First-principles data

r2SCAN meta-GGA predicts that SrRhPtSi2 (I-4m2) has a wavelength (dip in reflectance) of 420 nm and a reflectance (dip in reflectance) of 38 %.